formula, symmetry, case, theory, remark, result
SnPdS, Pca2₁, -, r2SCAN meta-GGA, -, ΔEf -0.55 eV per atom
HfLa₂MgO₆, P2₁/c, -, DFT-LDA, doubtful: it includes the strain energy of another functional's geometry, ΔEf -3.77 eV per atom
ordered Hf₀.₅Ti₂.₅Si₂, P4/m, -, MS2, doubtful: it includes the strain energy of another functional's geometry, enthalpy of mixing ΔH_mix from the P4/mbm end members Hf₃Si₂ and Ti₃Si₂ 18.05 meV per atom
ordered Sn₀.₅Ge₀.₅S₀.₅Se₁.₅, P3m1, "Sb substitutional on Ge (SbGe) (next to 6 Se), 1 in 6", rVV10, -, calculated HOMO-LUMO energy gap ΔEHL 0.000 eV